Within HSE, MgHg2S3 in No. 36 is found to have a calculated direct band gap of 1.75 eV, a calculated band-gap energy (incl. SOC) of 1.74 eV and a calculated minimum vertical band gap in the presence of SOC of 1.74 eV.

Ge3Te2Se in Pmmn was studied in GW (G0W0 from HSE06), where its calculated direct band gap equals 0.65 eV, its Z_VBM equals 0.78, its QP renormalization factor Z_CBM equals 0.78, its calculated band-gap energy (incl. SOC) equals 0.49 eV and its calculated minimum vertical band gap in the presence of SOC equals 0.57 eV.

NaGaCr2O8 in No. 12 was studied in HSE, where its calculated direct band gap equals 3.68 eV and its calculated band-gap energy (incl. SOC) equals 3.61 eV.

Within HSE, Cs2SrCaAs2 in No. 115 is found to have a calculated direct band gap of 2.12 eV and a calculated band-gap energy (incl. SOC) of 1.93 eV.

Rb2AcReN4 in Pmn21 was studied in r²SCAN, where its calculated direct band gap equals 2.36 eV and its calculated band-gap energy (incl. SOC) equals 2.35 eV.

KSr2AcTe4 in P2/m was studied in HSE, where its calculated direct band gap equals 1.83 eV, its calculated band-gap energy (incl. SOC) equals 1.56 eV and its calculated minimum vertical band gap in the presence of SOC equals 1.56 eV.

Within HSE, Cs2SCl4 in No. 139 is found to have a calculated direct band gap of 3.58 eV and a calculated band-gap energy (incl. SOC) of 3.55 eV.

C10H8Er2N4O14S in No. 15 was studied in HSE (remark: 4f levels left out), where its calculated direct band gap equals 4.64 eV.